When Zr$_{2}$In$_{2}$CN$_{3}$ (P4/mmm) is calculated with LDA (remark: doubtful: it includes the strain energy of another functional's geometry), the energy of mixing from In4CN3 and Zr4CN3 in the Pm-3m structure is 106.7 meV/atom.